DFT results

formula & space group & system & functional & remark & result \\
\hline
monoclinic La$_5$O$_2$NS$_4$ & C2/m, #12 & (2 0 1)-oriented surface, top layer S, then O & r2SCAN meta-GGA & - & filled surface-state level above E$_v$ 0.57 eV; direction-averaged surface stress (tensile positive) -0.1 N/m \\
cubic Na$_3$AsS$_3$ & P2$_1$3, #198 & electron self-trapping & r2SCAN meta-GGA & - & E$_{trap}$ 0.75 eV; energy level below the conduction band minimum 2.18 eV; structural distortion energy ΔE$_{dist}$ 1.43 eV \\
monoclinic NdNbO$_4$ & C2/c, #15 & (0 1 0)-oriented surface, top layer 2 O, then Nd, from the bulk band edges & r2SCAN meta-GGA & 4f levels left out & VBM depth below vacuum 7.31 eV \\
AgZnVO4 & I-4 & Zn vacancy, in equilibrium with the phases into which the crystal would decompose & r²SCAN with HSE06 band edges & further charges may be stable & defect formation energy with E$_F$ halfway between the VBM and CBM 1.89 eV \\
monoclinic SrSeO$_3$ & P2$_1$/c, #14 & nitrogen substitutional on oxygen ($\mathrm{N_{O}}$), 4e site (0.35, -0.06, 0.77) & r²SCAN+rVV10 with HSE06 band edges & further charges may be stable & (2+/3+) CTL above the VBM 0.64 eV; (2+/3+) CTL below the CBM 5.25 eV; (0/2+) CTL above the VBM 0.97 eV; (0/2+) CTL below the CBM 4.92 eV; (-/0) CTL above the VBM 2.04 eV; (-/0) CTL below the CBM 3.85 eV \\
Nb2Te3O11 & P21212 & (010) surface, ending in O over Te, from the bulk band edges & r2SCAN meta-GGA & - & VBM depth below vacuum 7.64 eV \\
monoclinic ZrO$_2$ & P2$_1$/c, #14 & titanium–oxygen complex ($\mathrm{Ti_{Zr}}$–$\mathrm{O_{i}}$) & HSE06 hybrid DFT & - & binding energy for E$_F$ at midgap (energy cost of separating the pair) 0.28 eV; binding energy for neutral pair from neutral constituents (energy cost of separating the pair) 0.04 eV \\
Nb3SI3Cl4 & P3m1 & - & r²SCAN+rVV10 & - & single-layer thickness (outermost atoms, center to center) 3.27 Å; relaxation strain of the exfoliated layer 0.0 %; repeat distance per layer in the bulk 6.35 Å; shortest interlayer contact distance d$_{min}$ 3.70 Å \\
tetragonal Ni$_3$Pt & P4/mmm, #123 & (1 0 0)-oriented surface, top layer 2 Ni, then NiPt & r2SCAN meta-GGA & - & WF 4.26 eV \\
orthorhombic AgZnPS$_4$ & Pna2$_1$, #33 & aluminum substitutional on zinc ($\mathrm{Al_{Zn}}$) & r²SCAN with HSE06 band edges & further charges may be stable & emission bandwidth at 300 K for hole capture by a center of charge -1 0.45 eV \\
orthorhombic MnAl & Pmma, #51 & (0 0 1)-oriented surface, top layer Mn, then 2 Al & r2SCAN meta-GGA & - & site-projected magnetic moment of the outermost Mn atoms 3.88 μ_B \\
tetragonal Ta$_6$MoIr & I4/mmm, #139 & (1 0 1)-oriented surface, top layer half a layer of Ir, then Ta & r2SCAN meta-GGA & - & direction-averaged surface stress (tensile positive) 3.2 N/m \\
ZrTiAs & I4/mmm & (103) surface, ending in half a plane of Ti over As & r2SCAN meta-GGA & - & WF 3.95 eV \\
rhombohedral P$_2$TeS$_6$ & R3, #146 & nitrogen substitutional on sulfur ($\mathrm{N_{S}}$), Wyckoff position 9b at (-0.01, 0.31, 0.97), most favourable chemical potential limit for the defect & r²SCAN+rVV10 with HSE06 band edges & further charges may be stable & defect formation energy with E$_F$ halfway between the VBM and CBM 1.87 eV \\
monoclinic AuGeAs & C2, #5 & nitrogen substitutional on arsenic ($\mathrm{N_{As}}$), defect formation energy minimized over growth conditions & r²SCAN with HSE06 band edges & - & defect formation energy with E$_F$ halfway between the VBM and CBM 2.93 eV \\
rhombohedral K$_2$Zr(BO$_3$)$_2$ & R$\bar{3}$m, #166 & aluminum substitutional on zirconium ($\mathrm{Al_{Zr}}$) & r²SCAN with HSE06 band edges & further charges may be stable & (-/0) CTL above the VBM 1.47 eV; (-/0) CTL below the CBM 3.83 eV \\